* reduced-density amorphous InGaZnO4 (ρ = 5.53 g cm⁻³), O atom (bonded to 1 In and 2 Ga at 1.84 to 2.50 Å), sample 6, generated by quenching, no defect introduced: LAK on r²SCAN geometries (remark: such values missed their lab check; a learned potential made the glass; the sign means little, as η is near 1) ¹⁷O quadrupole coupling constant (C_Q) -4.61 MHz